First-principles data

## Ba2MgPoO6 (space group Fm-3m)
a fit to the RPA's screening (on r²SCAN's bands) results
range-separation parameter μ: 1.41 Å⁻¹